DFT results

According to r²SCAN, trigonal C1 N2 O2 Y2 (No. 164) has a V/N of 13.9 Å^3/atom. According to HSE06, Ga-site Si in orthorhombic Ga1 In1 S3 (No. 36) (remark: further charges may be stable) has a (+1/0) thermodynamic transition level above the valence band edge of 2.74 eV and a (+1/0) thermodynamic transition level below the conduction band edge of 0.04 eV. At the r²SCAN level, a (201) slab of lautite (CuAsS) (Cu termination above As) shows an out-of-plane displacement of outer copper atoms (positive away from the slab centre) of -0.60 angstrom. According to r2SCAN with HSE06 band edges, O-site N in orthorhombic Mg1 O3 Zn2 (No. 44) (4d site at (0, 0.17, 0.75), at the chemical potential limit giving the lowest defect formation energy) has a ΔHf (EF = E_VBM + Eg/2) of 2.59 eV. According to r2SCAN with HSE06 band edges, a vacancy on the Sb sublattice in ullmannite-type IrSbSe (remark: further charges may be stable) has a (−1/−2) thermodynamic transition level above the valence band edge of 1.26 eV and a (−1/−2) thermodynamic transition level below the conduction band edge of 0.65 eV. According to r²SCAN, monoclinic F5 K1 Li1 Y1(010) surface (No. 14) (F termination above Li and, on the other side, F termination above K, F, F and F) has an averaged surface energy E_surf of 0.52 J m-2, a filled surface-state position with respect to the VB maximum of 0.63 eV and an azimuthally averaged mean surface stress (tensile > 0) of 0.2 N/m. At the r2SCAN with HSE06 band edges level, a vacancy on the S sublattice in tetragonal Ag3 S4 Sb1 (No. 121) (defect formation energy minimized over growth conditions) (remark: further charges may be stable) shows a ΔHf (EF = E_VBM + Eg/2) of 0.58 eV. At the r²SCAN level, the (02-21) surface of KIrF6 (R-3) (ending in F over half a plane of K and F, from the bulk band edges) shows a valence band maximum below the vacuum level of 6.95 eV. According to r2SCAN+rVV10, the (010) surface of Sr6Te3SeS2 (C2/m) (ending in Sr2TeS over Sr2TeSe) has an out-of-plane displacement of outer tellurium atoms (positive away from the slab centre) of 0.28 angstrom, an out-of-plane displacement of outer sulfur atoms (positive away from the slab centre) of -0.25 angstrom and an out-of-plane displacement of outer strontium atoms (positive away from the slab centre) of -0.17 angstrom. At the r2SCAN+rVV10 with HSE06 band edges level, Sn-site Sb in monoclinic O3 Sn1 Ti1 (No. 11) (remark: further charges may be stable) shows an unpaired electron count at charge +1 of 0.00, an unpaired electron count at charge 0 of 1 and an unpaired electron count at charge -3 of 0.00. According to r2SCAN with HSE06 band edges, N on the B site in tetragonal B1 Ca1 N3 Sr2 (No. 123) (remark: further charges may be stable) has a (0/−1) thermodynamic transition level above the valence band edge of 1.39 eV and a (0/−1) thermodynamic transition level below the conduction band edge of 0.31 eV. At the r²SCAN level, Ru migration by the interstitial mechanism in BN (zinc-blende, charge +1, unpaired electrons: 1) (remark: this method missed its lab check) shows an Em (3D) of 2.30 eV.